First-principles data

regular Si-Si bond near the SiO2/Si(001) interface, 1.6 Å into the Si from interface 2, at a site bonded to 1 O + 3 Si, Fermi level at the VBM of Si
functional: hybrid DFT (HSE06)
remark: one site in one model; not checked against measurements
E_f(q = 0) relative to the neutral as-built site: 0.00 eV